Simulation summary

Within r2SCAN, Sc5Si3 (space group I4/mcm) is found to have an electron occupation of the 3d subshell per scandium atom of 1.9, a mean energy of the filled scandium 3d states measured from the Fermi level of -1.65 eV, an electron occupation of the 3p subshell per silicon atom of 3.4 and a mean energy of the filled silicon 3p states measured from the Fermi level of -2.65 eV.

Rb4MgCdSn2 intermetallic (space group C2/m) was studied in r2SCAN, where its electron occupation of the 4p subshell per rubidium atom equals 6.0, its mean energy of the filled rubidium 4p states measured from the valence band edge equals -12.60 eV, its electron occupation of the 4d subshell per cadmium atom equals 10, its mean energy of the filled cadmium 4d states measured from the valence band edge equals -8.83 eV, its electron occupation of the 5s subshell per tin atom equals 1.7 and its mean energy of the filled tin 5s states measured from the valence band edge equals -6.38 eV.

Within r2SCAN+rVV10, the rubidium scandium neptunium sulfide Rb4ScNp3S8 (space group R-3m) is found to have an electron occupation of the 4p subshell per rubidium atom of 6.0, a mean energy of the filled rubidium 4p states measured from the valence band edge of -12.13 eV, an electron occupation of the 3d subshell per scandium atom of 1.5, an electron occupation of the 6d subshell per neptunium atom of 2.0, an electron occupation of the 5f subshell per neptunium atom of 4.2 and a mean energy of the filled neptunium 5f states measured from the valence band edge of -0.74 eV.

Sc6Fe2Pd intermetallic (space group Immm) was studied in r2SCAN, where its electron occupation of the 3d subshell per scandium atom equals 1.9, its mean energy of the filled scandium 3d states measured from the Fermi level equals -1.38 eV, its electron occupation of the 3d subshell per iron atom equals 6.9, its mean energy of the filled iron 3d states measured from the Fermi level equals -2.20 eV, its electron occupation of the 4d subshell per palladium atom equals 9.3 and its mean energy of the filled palladium 4d states measured from the Fermi level equals -3.57 eV.

Within r2SCAN, Au5In2Ga intermetallic (space group P1) is found to have an electron occupation of the 5d subshell per gold atom of 9.7, a mean energy of the filled gold 5d states measured from the Fermi level of -4.70 eV, an electron occupation of the 5s subshell per indium atom of 1.3, a mean energy of the filled indium 5s states measured from the Fermi level of -5.43 eV, an electron occupation of the 5p subshell per indium atom of 2.1 and a mean energy of the filled indium 5p states measured from the Fermi level of -4.05 eV.

Within r2SCAN, TiBaSi2O7 (space group C2) is found to have an electron occupation of the 5p subshell per barium atom of 5.9, a mean energy of the filled barium 5p states measured from the valence band edge of -9.82 eV, an electron occupation of the 3d subshell per titanium atom of 1.9, a mean energy of the filled titanium 3d states measured from the valence band edge of -3.40 eV, an electron occupation of the 3p subshell per silicon atom of 0.9 and a mean energy of the filled silicon 3p states measured from the valence band edge of -4.31 eV.

Within r2SCAN+U, the strontium iron titanium oxide Sr3Fe2TiO9 (space group P4/mmm) is found to have an electron occupation of the 3d subshell per iron atom of 5.6, a mean energy of the filled iron 3d states measured from the Fermi level of -6.03 eV, an electron occupation of the 3d subshell per titanium atom of 1.9, a mean energy of the filled titanium 3d states measured from the Fermi level of -3.56 eV, an electron occupation of the 2p subshell per oxygen atom of 5.1 and a mean energy of the filled oxygen 2p states measured from the Fermi level of -2.52 eV.

the zirconium indium germanide Zr5In2Ge2 (space group Cmce) was studied in r2SCAN, where its electron occupation of the 4d subshell per zirconium atom equals 3.1, its mean energy of the filled zirconium 4d states measured from the Fermi level equals -1.74 eV, its electron occupation of the 5s subshell per indium atom equals 1.2, its mean energy of the filled indium 5s states measured from the Fermi level equals -5.77 eV, its electron occupation of the 5p subshell per indium atom equals 2.3 and its mean energy of the filled indium 5p states measured from the Fermi level equals -1.93 eV.

Ca2Pt3Cu (space group P63/mmc) was studied in r2SCAN, where its electron occupation of the 5d subshell per platinum atom equals 9.3, its mean energy of the filled platinum 5d states measured from the Fermi level equals -3.24 eV, its electron occupation of the 3d subshell per copper atom equals 9.8 and its mean energy of the filled copper 3d states measured from the Fermi level equals -2.74 eV.

Within r2SCAN, In3Ga2Sn3 (space group Immm) is found to have an electron occupation of the 4p subshell per gallium atom of 1.8, a mean energy of the filled gallium 4p states measured from the Fermi level of -3.96 eV, an electron occupation of the 5s subshell per tin atom of 1.6, a mean energy of the filled tin 5s states measured from the Fermi level of -6.42 eV, an electron occupation of the 5p subshell per tin atom of 2.3 and a mean energy of the filled tin 5p states measured from the Fermi level of -3.20 eV.

Within r2SCAN+rVV10, Cs2ReBrCl5 (space group I4mm) is found to have an electron occupation of the 3p subshell per chlorine atom of 5.5 and a mean energy of the filled chlorine 3p states measured from the valence band edge of -2.70 eV.

Within r2SCAN, the lithium lanthanum gold oxide LiLa4AuO8 (space group Cmmm) is found to have an electron occupation of the 2p subshell per oxygen atom of 4.8 and a mean energy of the filled oxygen 2p states measured from the valence band edge of -1.58 eV.

Within r2SCAN, Sr2InSnO6 (space group P21/c) is found to have an electron occupation of the 5p subshell per tin atom of 0.9, a mean energy of the filled tin 5p states measured from the Fermi level of -3.23 eV, an electron occupation of the 2p subshell per oxygen atom of 5.1 and a mean energy of the filled oxygen 2p states measured from the Fermi level of -1.43 eV.

the iron cobalt tin nitride FeCo2SnN (space group P4/mmm) was studied in r2SCAN, where its electron occupation of the 5p subshell per tin atom equals 3.0, its mean energy of the filled tin 5p states measured from the Fermi level equals -4.65 eV, its electron occupation of the 2p subshell per nitrogen atom equals 4.3 and its mean energy of the filled nitrogen 2p states measured from the Fermi level equals -6.98 eV.

Within r2SCAN, HfZrTiAl intermetallic (space group I-4m2) is found to have an electron occupation of the 3p subshell per aluminum atom of 2.4 and a mean energy of the filled aluminum 3p states measured from the Fermi level of -2.44 eV.

V3O4F2 (space group Pmn21) was studied in r2SCAN+U, where its electron occupation of the 3d subshell per vanadium atom equals 3.0, its mean energy of the filled vanadium 3d states measured from the valence band edge equals -3.26 eV, its electron occupation of the 2p subshell per oxygen atom equals 4.9, its mean energy of the filled oxygen 2p states measured from the valence band edge equals -4.60 eV, its electron occupation of the 2p subshell per fluorine atom equals 5.6 and its mean energy of the filled fluorine 2p states measured from the valence band edge equals -6.69 eV.